First-principles data

Crystal  Space group  Case  Functional  E_vac − EF [eV]
MnN  F-43m, No. 216  (110) facet  r²SCAN  4.5
TbNi4Si  Cmmm  (221) surface, no spin  r²SCAN  3.9
Li3Sr2Ge5  Ibam  (010) surface  r²SCAN  3.9
HgSnSe  Cmme, No. 67  (021) facet  r²SCAN+rVV10  4.1
Mg6GaGe2  Immm  (001) surface  r²SCAN  4.1
Zr3Ge  P42/n  (211) surface  r²SCAN+rVV10  4.1
Sr₂NiGe₃  Fmmm, No. 69  (010) facet, without spin polarization  GGA-PBEsol  1.9
TlAgO₂  R-3m, No. 166  (01-12) facet  r²SCAN+rVV10  5.6